First-principles data

As dangling bond (backed by two Ga and one In) with added OH near the interface of Al2O3 on In0.5Ga0.5As(110), depth 0.6 Å in In0.5Ga0.5As from interface 1, upper In0.5Ga0.5As(110)/Al2O3 interface; HISS (remark: one site in one model; shallow levels aren't counted; a lower structure may be missing; the passivant doesn't stay bonded at the defect; the defect moves or rebonds away from this site; its depth differs with its charge); equilibrium trap charge state with the Fermi level at Ev of In0.5Ga0.5As -1 e; thermodynamically stable charge state at EF = E_CBM in In0.5Ga0.5As -2 e